Calculated properties

| compound | system | functional | remark | min. Ti-O bond distance [Å] | largest bond length d(Ti–O) [Å] | bond length between surface Ti and adsorbate N [Å] |
|---|---|---|---|---|---|---|
| hydroxylated (001) face of anatase-phase TiO2 bearing 4.7 terminal OH groups per square nanometer | surface Ti atom (bonded to 5 O, and to N of the adsorbate; 1.5 Å below the adsorbate-free surface's top heavy atom) beside intact adsorbed SiMe3(NMe2), adsorbed at an areal density of 0.78/nm² | r2SCAN+rVV10 | the real surface's full reconstruction is left out; at best metastable, as a reacted form is lower | 1.84 | 2.04 | 2.44 |